First-principles data

Within MACE-MPA-0+D3(BJ) (machine-learned potential), SrAl2HfO6 (No. 155) is found to have a V/N of 10.3 Å³ per atom.
Within MACE-MPA-0 (machine-learned potential), Hf2Ta3NbC6 (Pm) (-2% biaxial strain in the (001) plane) is found to have a V/N of 11.3 Å³ per atom.